{"formula": "c-boron nitride", "case": "carbon at the boron position, charge +1, atom: N with 1 C at 1.51 Å and 3 B at 1.60 Å, 1.5 Å from the defect", "xc": "r²SCAN", "Bader charge of N (ground state) [e]": -1.76, "change in the Bader charge of N (from the perfect crystal) [e]": 0.43}
{"formula": "gaseous AlCl3(NH3)", "case": "name: amminetrichloroaluminium", "xc": "ωB97M-V//ωB97X-D3(BJ)", "remark": "not checked against measurements", "vertical ionization energy [eV]": 10.97, "adiabatic ionization energy [eV]": 10.30, "vertical electron affinity [eV]": 0.04, "adiabatic electron affinity [eV]": 0.22, "anion vertical detachment energy [eV]": 0.28}
{"formula": "α-cristobalite SiO2(101) with 4.9 single silanols per nm²", "case": "band of the rock of CH3 bonded to N (the 2nd highest in wavenumber of 3 such; 2 modes per cell) at the reacting site before the step O-Hf(C5H5)(NMe2)2* → O-HfH(C5H5)(NMe2)* + MeN=CH2 (earlier: HfCp(NMe2)3 binds at O-H and loses NMe2 as HNMe2), 1.6 nm² cell", "xc": "rev-vdW-DF2", "remark": "such values missed their lab check in r2SCAN+rVV10", "harmonic wavenumber (intensity-weighted mean) [cm-1]": 1128}
{"formula": "amorphous In-Ga oxide (In:Ga = 1:2)", "case": "O atom (neighbours Ga at 1.80 Å (which has 4 O), Ga at 1.87 Å (5 O), In at 2.19 Å (6 O); 2.49 Å from the defect) at an O vacancy (charge +2; the missing O was bonded to 2 In and 2 Ga; nearest metals In at 2.1 Å, Ga at 2.4 Å, Ga at 2.5 Å, In at 2.5 Å and Ga at 3.6 Å)", "xc": "r²SCAN", "remark": "not checked against measurements; a learned potential made the glass; without the cell's charged background, about 0.2 eV higher per unit of positive charge; with the core hole its sign may differ", "initial-state O 1s binding-energy shift (relative to its element's mean in the defect-free film) [eV]": 0.18, "initial-state O 1s binding-energy shift (relative to the same atom without the defect) [eV]": 0.83}
{"formula": "the gas-phase reaction HfCpCl3 + SiF(OH)(OSiH3)2 → Hf(OSiF(OSiH3)2)CpCl2 + HCl", "case": "second reactant: a molecular model of a silanol beside a fluoride; surface modeled: silica", "xc": "transition-state theory with Eckart tunneling on PW6B95-D3(BJ)//ωB97X-D3(BJ)", "remark": "not checked against measurements; overstated, as the saddle lies below the reactants", "log10 of the rate constant in cm³ molecule⁻¹ s⁻¹ (100 °C, high-pressure limit)": -16.9, "log10 of the rate constant in cm³ molecule⁻¹ s⁻¹ (200 °C, high-pressure limit)": -17.1, "log10 of the rate constant in cm³ molecule⁻¹ s⁻¹ (300 °C, high-pressure limit)": -17.2, "log10 of the rate constant in cm³ molecule⁻¹ s⁻¹ (400 °C, high-pressure limit)": -17.3}
{"formula": "transition state of the gas-phase oxidative addition Ir(acac) + CH3OH → IrH(CH3O)(acac)", "case": "singlet path; acac: acetylacetonate", "xc": "ωB97X-D3(BJ)", "O-H distance (breaking bond) [Å]": 1.33, "O-H Mayer bond order (breaking bond)": 0.33, "Ir-O distance (forming bond) [Å]": 2.06, "Ir-O Mayer bond order (forming bond)": 0.55, "Ir-H distance (forming bond) [Å]": 1.62, "Ir-H Mayer bond order (forming bond)": 0.69}
{"formula": "aqueous cleavage of the B-O bond of B(OH)2-OSi(OH)3 (a cluster model of borosilicate glass) by water (helped by H2PO4⁻)", "case": "microsolvated by 3 extra waters, 1 mol/L etchant, associative route", "xc": "LC-ωPBE-D3(BJ)/SMD//B3LYP-D4", "remark": "this method missed its lab check; the change with temperature is unreliable", "log10 of the Eyring rate per bond in s⁻¹ (80 °C, 1 mol/L of etchant)": 7.2, "log10 of the Eyring rate per bond in s⁻¹ (160 °C, 1 mol/L of etchant)": 6.2}
{"formula": "Ag at the Σ9 (111)/(-1-15)[1-10] asymmetric tilt grain boundary in fcc Cu", "case": "most stable site, one solute atom per 1.00 nm²", "xc": "r²SCAN", "shortest Ag-Cu distance from the solute [Å]": 2.58, "Bader charge of the Ag solute [e]": -0.14, "Voronoi volume of the Ag solute [Å³]": 13.6}
{"formula": "electron-induced dipolar dissociation of gaseous FeOBr2 into O⁻ and FeBr2⁺", "xc": "CCSD(T)//ωB97X-D3(BJ)", "remark": "not checked against measurements; some of this molecule's thresholds have a large triples correction", "thermochemical threshold energy at 0 K [eV]": 10.84}
{"formula": "amorphous Si4O5N2", "case": "reaction Si-N + H2O → Si-OH + H-N of one molecule with one Si-N bond, at one 1.73 Å bond picked as typical, with the attacked Si bonded to 2 O and 2 N, and the leaving N to 3 Si at angles of 131° and 131° to the bond", "xc": "transition-state theory on r2SCAN+rVV10", "remark": "not checked against measurements; a learned potential made the glass; rough, as the saddle's unstable mode wasn't resolved; the attacked bond doesn't fully break; a higher saddle may lie on the way; no tunnelling or back reaction", "log10 of the prefactor in s⁻¹ (including the zero-point term, 900 °C)": 11.8}
{"formula": "aqueous cleavage of the Sn-O bond of Sn(OH)3-OGa(OH)2(H2O) (a cluster model of an oxide of In, Ga, Zn or Sn, such as IGZO or ITO) by H3PO4", "case": "3 additional explicit waters, etchant concentration 1 mol/L, via initial coordination of the entering group to the metal", "xc": "PBE0-D3(BJ)/SMD//B3LYP-D4", "remark": "this method missed its lab check; rough, as its top isn't a saddle; the metal has fewer neighbors than in many solids, so may react far more easily than its film; the metal may hold too few waters; ωB97M-V's barriers on metals are below measured ones; forms with a further bridge, which can be much lower, were left out", "Gibbs energy barrier at 25 °C (largest rise from the reactants or any minimum reached first) [kJ/mol]": 48.6, "log10 of the Eyring rate per bond in s⁻¹ (25 °C, 1 mol/L of etchant)": 4.3}
{"formula": "zirconium trialuminide", "sg": "I4/mmm, No. 139", "case": "exchange of a host Al atom with a neighboring Al vacancy, Al(4d) → Al(4e), d = 2.93 Å, Δr = (-0.5, 0, 0.12) in fractional coordinates, D0_23", "xc": "RPBE", "remark": "not checked against measurements", "energy barrier [eV]": 1.01, "energy barrier of the reverse jump [eV]": 0.53}
{"formula": "aqueous conversion of [WO3(OH)]⁻ (tetrahedral, singlet) to [WO2(OH)3]⁻ (trigonal bipyramidal, singlet)", "case": "atom balance closed with H2O(liq)", "xc": "r2SCAN-D4/SMD//B3LYP-D4 with no outer waters", "remark": "not checked against measurements", "standard Gibbs energy change at 25 °C [kJ/mol]": 16.5}
{"formula": "ordered Hf0.5Zr0.5O2", "sg": "Pc, No. 7", "case": "carbon at the oxygen position complexed with an oxygen-site vacancy, polar orthorhombic phase, Hf and Zr in alternate (001) planes, charge +1, spin 1/2, on the O site with 2 Hf and 2 Zr at a mean 2.19 Å and the O site with 2 Hf and 2 Zr at a mean 2.19 Å, about C1 symmetry, nucleus: Zr with 6 O at 2.06 to 2.37 Å and 1 C at 2.45 Å, 2.45 Å from the atom with the most spin", "xc": "r2SCAN on HSE06 geometries", "remark": "this charge is never the stable one; the isotropic part is numerically unsure by about 3 MHz; the isotropic part lacks core polarization; in a test radical the isotropic part was over 25% off the all-electron value", "isotropic ⁹¹Zr hyperfine coupling a [MHz]": -20.1}
{"formula": "O-deficient, Mg-doped monoclinic HfO2 (P21/c), 3.12% of cation sites holding Mg and 1.56% of O sites empty for charge neutrality", "case": "epitaxially strained to the (001) plane of the polar phase at +3% biaxial strain, in its own lowest-energy orientation, single Hf31MgO63 SQS", "xc": "DFT-LDA", "remark": "not checked against measurements", "energy relative to the polar Pca21 film [meV per formula unit]": -117.6}
{"formula": "a free-standing (110) film of 8 cation layers cut from polar orthorhombic (Pca21) ZrO2", "case": "polar axis c, with 4 H2O taken up on each face per 37 Å² cell", "xc": "r2SCAN+rVV10", "remark": "not checked against measurements", "surface stress along the cell's 5.08 Å edge (positive if tensile) [N/m]": -0.39, "surface stress perpendicular to the cell's 5.08 Å edge (positive if tensile) [N/m]": -0.14, "magnitude of the shear surface stress along the cell's 5.08 Å edge [N/m]": 0.00}
{"formula": "the gas-phase dissociation (SiMeCl2)2 → CH3SiCl2SiCl2CH2 + H", "case": "parent molecule: 1,1,2,2-tetrachloro-1,2-dimethyldisilane", "xc": "PBE0-D3(BJ)//ωB97X-D3(BJ)", "remark": "not checked against measurements", "bond dissociation energy at 0 K [eV]": 4.21}
{"formula": "amorphous form of InGaZnO4", "case": "Ga atom (bonded to 4 O; 3.01 Å from the defect) at an O vacancy (charge 0; the missing O was bonded to 2 In and 2 Zn; nearest metals In at 1.7 Å, Zn at 1.8 Å, In at 2.4 Å, Ga at 3.0 Å and Zn at 3.5 Å)", "xc": "LAK on r2SCAN geometries", "remark": "such values missed their lab check; a learned potential made the glass; includes a lasting rearrangement of the glass; the sign means little, as η is near 1", "quadrupole coupling C_Q of ⁷¹Ga [MHz]": 7.4}
{"formula": "m-hafnium oxide", "case": "magnesium at the hafnium position complexed with an oxygen-site vacancy, lowest formation energy configuration for each q", "xc": "DD-r2SCAN", "remark": "a doubtful electronic state; its two charges lie on unlike sites or axes; not checked against measurements", "transition level above valence band (0/-1) [eV]": 4.87, "pressure coefficient of the transition level's height above the valence band (0/-1) [meV/GPa]": 10, "pressure coefficient of the transition level's depth below the conduction band (0/-1) [meV/GPa]": -3}
{"formula": "thermal ALD of CoSi on Co/Si-terminated CoSi(100) using CoCl2(tmeda) followed by SiH4", "case": "doses: 10 Pa for 2 s then 100 Pa for 10 s, with 5 s purges, tmeda: tetramethylethylenediamine", "xc": "a mean-field microkinetic model on optB88-vdW//rev-vdW-DF2 (worse than guessing on published processes)", "remark": "this model missed its lab check; growth from the precursor alone may be false; the precursor already loosens a ligand as it lands; the model has no sink for the precursor's carbon, so any that stays limits growth; some by-products' volatility is assumed; unlimited, CVD-like growth from an endless supply of gas, off the film's composition, with solid C favoured; the amount may depend on the film's assumed reach", "net Co growth per cycle (400 °C) [atoms/nm²]": 41, "net Si growth per cycle (400 °C) [atoms/nm²]": 83}
{"formula": "electron ionization of gaseous MnCl(CO)2 with neutral loss of MnCl(CO) to leave CO⁺ and 2 free electrons", "xc": "r2SCAN-D4//ωB97X-D3(BJ)", "remark": "not checked against measurements", "thermochemical threshold energy at 0 K [eV]": 14.69}
{"formula": "Co_3 on graphene", "case": "lowest-energy geometry found, no chemical reaction with the support", "xc": "r2SCAN+rVV10", "remark": "this method missed its lab check", "binding energy per atom against isolated adatoms (positive if bound) [eV]": 1.25, "energy to detach one atom as an isolated adatom [eV]": 1.87, "binding energy per atom against free atoms (positive if bound) [eV]": 2.06}
{"formula": "gas-phase reaction SiI3N(CH3)2 → SiIN(CH3)2 + I2", "xc": "rev-vdW-DF2//PBE0-D3(BJ)", "remark": "the same calculation in ωB97M-V missed its lab check on main-group barriers; the saddle lies below the separated products", "activation enthalpy at 298 K (one step) [kJ/mol]": 216.4}
{"formula": "CH2C(O)O on Ir(211)", "xc": "optB88-vdW//rev-vdW-DF2", "remark": "the same calculation in rev-vdW-DF2 missed its lab check", "formation energy (against CH4(g), H2O(g) and H2(g)) [eV]": 1.63}